According to HSE, an Al_Si center in 4H-SiC (4H polytype, charge 0, spin 1/2, on the hexagonal site of Si, about C1 symmetry, nucleus: C with 3 Si at 1.85 to 1.86 Å and 1 Al at 1.99 Å, 3.23 Å from the atom with the most spin) (remark: the cell is far too small for this state; sensitive to the k-mesh) has a smallest-magnitude principal value of the ¹³C hyperfine tensor of -2.33 MHz, a ¹³C hyperfine tensor eigenvalue with the second-largest absolute value of -2.39 MHz, a principal ¹³C hyperfine coupling constant of largest magnitude of 23.5 MHz and a core spin-polarisation contribution to the ¹³C Fermi contact term of -9.98 MHz.